gallium arsenide (GaAs), Mg at the Ga position, net charge -1 e by DFT-r2SCAN (remark: such values missed their lab check; one k-point can split like atoms by about 0.3 eV) → As 3d core-electron binding energy shift ΔCEBE referenced to defect-free bulk (initial-state model, mean of 4 atoms at a distance of 2.5 Å from the defect centre) -0.75 eV